First-principles data

* BaNiAsH (space group P4/nmm): r2SCAN spin polarisation of the current, negative for the minority spin 0.0 %, lowest plasma frequency of any direction 0.63 eV, highest plasma frequency of any direction 4.38 eV, resistivity times mean free path 18.9 10⁻¹⁶ Ω m², resistivity times mean free path, along the best axis 12.8 10⁻¹⁶ Ω m², resistivity times mean free path, along the worst axis 452.7 10⁻¹⁶ Ω m²
* PdBi (space group P63/mmc): r2SCAN+rVV10 spin polarisation of the current, negative for the minority spin 0.0 %, root-mean-square Fermi velocity 10.42 10⁵ m/s, lowest plasma frequency of any direction 6.86 eV, resistivity times mean free path 10.3 10⁻¹⁶ Ω m², resistivity times mean free path, along the best axis 9.8 10⁻¹⁶ Ω m², resistivity times mean free path, along the worst axis 11.7 10⁻¹⁶ Ω m²
* Cs2Cd6As5 (space group R-3m): r2SCAN spin polarisation of the current, negative for the minority spin 0.0 %, lowest plasma frequency of any direction 0.45 eV, highest plasma frequency of any direction 1.55 eV, resistivity times mean free path 72.4 10⁻¹⁶ Ω m², resistivity times mean free path, along the best axis 51.6 10⁻¹⁶ Ω m², resistivity times mean free path, along the worst axis 374.5 10⁻¹⁶ Ω m²
* NbGeSb (space group P4/nmm): r2SCAN spin polarisation of the current, negative for the minority spin 0.0 %, lowest plasma frequency of any direction 2.01 eV, highest plasma frequency of any direction 2.24 eV, resistivity times mean free path 45.9 10⁻¹⁶ Ω m², resistivity times mean free path, along the best axis 41.4 10⁻¹⁶ Ω m², resistivity times mean free path, along the worst axis 58.8 10⁻¹⁶ Ω m²
* LaRh2Si2 (space group I4/mmm): r2SCAN spin polarisation of the current, negative for the minority spin 0.0 %
* Cs2Pd3Si3 (space group C2): r2SCAN+rVV10 spin polarisation of the current, negative for the minority spin 0.0 %, root-mean-square Fermi velocity 3.04 10⁵ m/s, lowest plasma frequency of any direction 0.82 eV, resistivity times mean free path 116.4 10⁻¹⁶ Ω m², resistivity times mean free path, along the best axis 63.4 10⁻¹⁶ Ω m², resistivity times mean free path, along the worst axis 204.4 10⁻¹⁶ Ω m²
* Ca3LaPd4N4 (space group P4/mmm): r2SCAN+rVV10 spin polarisation of the current, negative for the minority spin 0.0 %, root-mean-square Fermi velocity 4.07 10⁵ m/s, lowest plasma frequency of any direction 1.53 eV, resistivity times mean free path 14.9 10⁻¹⁶ Ω m², resistivity times mean free path, along the best axis 5.7 10⁻¹⁶ Ω m², resistivity times mean free path, along the worst axis 81.4 10⁻¹⁶ Ω m²
* Li2NiSn2 (space group I4/mmm): r2SCAN spin polarisation of the current, negative for the minority spin 0.0 %
* Ba2Mo3As3 (space group P-6m2): r2SCAN+rVV10 spin polarisation of the current, negative for the minority spin 0.0 %, root-mean-square Fermi velocity 4.88 10⁵ m/s, lowest plasma frequency of any direction 0.94 eV, resistivity times mean free path 80.6 10⁻¹⁶ Ω m², resistivity times mean free path, along the best axis 35.4 10⁻¹⁶ Ω m², resistivity times mean free path, along the worst axis 222.9 10⁻¹⁶ Ω m²
* CaPdN (space group P4/mmm): r2SCAN+rVV10 spin polarisation of the current, negative for the minority spin 0.0 %, root-mean-square Fermi velocity 2.53 10⁵ m/s, lowest plasma frequency of any direction 2.29 eV, resistivity times mean free path 24.5 10⁻¹⁶ Ω m², resistivity times mean free path, along the best axis 23.2 10⁻¹⁶ Ω m², resistivity times mean free path, along the worst axis 25.3 10⁻¹⁶ Ω m²
* Sn2As (space group P-3m1): r2SCAN+rVV10 spin polarisation of the current, negative for the minority spin 0.0 %, root-mean-square Fermi velocity 12.69 10⁵ m/s, lowest plasma frequency of any direction 8.31 eV, resistivity times mean free path 8.9 10⁻¹⁶ Ω m², resistivity times mean free path, along the best axis 8.1 10⁻¹⁶ Ω m², resistivity times mean free path, along the worst axis 9.4 10⁻¹⁶ Ω m²
* PdV2S6 (space group C2/m): r2SCAN+rVV10 spin polarisation of the current, negative for the minority spin 0.0 %, root-mean-square Fermi velocity 4.53 10⁵ m/s, lowest plasma frequency of any direction 0.49 eV, resistivity times mean free path 52.7 10⁻¹⁶ Ω m², resistivity times mean free path, along the best axis 21.4 10⁻¹⁶ Ω m², resistivity times mean free path, along the worst axis 628.2 10⁻¹⁶ Ω m²